## Ni2ZrSi (P63/mmc)
r²SCAN results
ΔHf: -0.76 eV/atom

## Rb5Ce2F12 (C2/m)
r²SCAN+U results
ΔHf: -3.57 eV/atom

## Ba2Zn3Ge5 (Ibam)
r²SCAN results
ΔHf: -0.38 eV/atom

## YCuSnS3 (Ama2)
r²SCAN results
ΔHf: -1.21 eV/atom